Computed values

| compound | space group | system | method | computed electronic band gap [eV] |
|---|---|---|---|---|
| TiNiPt2Ga2 | No. 38 | - | HSE12 | 0.0 |
| Pt4CoNi | No. 129 | - | OFR2 | 0.0 |
| InGaNAs | No. 156 | - | PBEsol | 0.0 |
| CuHg2BSe2S2 | No. 5 | 1 + 1 superlattice | SOGGA11-X | 2.6 |